{"formula": "gas-phase dissociative ionization e⁻ + SiH2(NHtBu) → SiH2 + NHtBu⁺ (rearranged) + 2 e⁻", "xc": "r2SCAN-D4//ωB97X-D3(BJ)", "remark": "not checked against measurements", "thermochemical threshold energy at 0 K [eV]": 8.41}
{"formula": "thermal NiSi ALD with the precursor [Ni(tmeda)Cl2] pulsed before the co-reactant Si3H8 on the mixed Ni–Si termination of NiSi(111)", "case": "doses: 10 Pa for 2 s then 100 Pa for 10 s, with 5 s purges, tmeda: tetramethylethylenediamine", "xc": "a mean-field microkinetic model on rev-vdW-DF2 (worse than guessing on published processes)", "remark": "this model missed its lab check; growth from the precursor alone may be false; the model has no sink for the precursor's carbon, so any that stays limits growth; some by-products' volatility is assumed; rests on which adsorbates are assumed to crowd each other", "lowest temperature of the ALD window (scanned from 50 to 400 °C) [°C]": 125}